DFT results

AgTl₅ (P4/mmm, #123) / DFT (PBEsol) / density of states within about 0.2 eV of the Fermi energy: 0.498 states/eV per atom / isotropic shear modulus μ (Hill approximation): 5.20 GPa / VRH Young's modulus: 14.96 GPa / elastic tensor component C11: 45.63 GPa / elastic tensor component C12: 36.07 GPa / elastic tensor component C13: 38.32 GPa